DFT results

crystal, symmetry, case, method, theoretical band gap [eV]
scandium tantalate, No. 65, fixed AlTaO4 cell, DFT-PBEsol, 2.68
AlCd3, No. 123, -, SCAN, 0.00
Hf3S4Se2, No. 164, (0001)-plane biaxial strain: +1.5%, HSE06@PBE, 1.55
Sn3HfO8, No. 115, under 16 GPa, SCAN, 2.16